V$_{4}$AlC$_{3}$ MAX phase, element: C | r2SCAN, initial state alone | average C 1s binding energy in the initial-state approximation 283.86 eV | initial-state ΔE$_{B}$ of C 1s (max − min over sites) 0.02 eV
rhombohedral aluminum carbide, element: C | r2SCAN, initial state alone | average C 1s binding energy in the initial-state approximation 281.86 eV | initial-state ΔE$_{B}$ of C 1s (max − min over sites) 2.10 eV